Calculated properties

With DFT (r2SCAN), we obtain for HgCaSi in Cmcm an electric field gradient (EFG) V_zz at mercury nuclei of -11.8 ×10²¹ V/m² and an EFG asymmetry parameter η at the Hg site of 0.81.

With r2SCAN with HSE06 band edges, we obtain for O vacancy in BaNb2O4 in Pbcm (site 4d at 0.48 0.65 0.25) a (0/-) level relative to the valence band maximum of 1.09 eV and a (0/-) level's depth below the conduction band minimum of 0.37 eV.